Computed values

Formula	Space group	Case	Theory	Remark	Anisotropic hf constant b(¹⁸¹Ta) (defined by A∥ = a + 2b) [MHz]
ordered Hf₀.₅Zr₀.₅O₂	Pc	Ta substituting for Hf next to Mg substituting for Hf (TaHf–MgHf), polar orthorhombic phase, Hf and Zr in alternate (001) planes, charge 0, spin 1/2, about C1 symmetry, nucleus: Ta with 7 O at 1.87 to 2.26 Å, part of the defect, 3.76 Å from the atom with the most spin	DD-PBE0 on HSE06 geometries	transition-metal guests' couplings missed their lab check; the isotropic part lacks core polarization	-0.28
orthorhombic hafnium oxide (HfO₂)	Pca2₁	Y substituting for Hf next to Ta substituting for Hf (YHf–TaHf), charge +1, spin 1/2, about C1 symmetry, nucleus: Ta with 7 O at 1.92 to 2.25 Å, part of the defect, 4.84 Å from the atom with the most spin	PBEsol on HSE06 geometries	transition-metal guests' couplings missed their lab check; the electron may be partly the host's own; the isotropic part lacks core polarization	0.23